First-principles data

Ni2PtCoSi4 (Amm2), Amm2 order with 60% unlike pairs by optB86b-vdW (remark: doubtful: it includes the strain energy of another functional's geometry) → configurational energy relative to the ordered I4mm structure containing 100% unlike pairs -0.044 meV atom⁻¹